H-terminated Si(001)-(2×1) under −3.0% biaxial strain, neutral S atom on Si's site, 2.22 nm² cell
functional: r2SCAN+rVV10
remark: this method missed its lab check; a carrier lies partly on the slab's underside
segregation energy from the ninth atomic layer to the fourth atomic layer (under a dimer row), negative if favorable: 0.06 eV
E_seg from layer 9 to layer 6, negative if favourable: 0.01 eV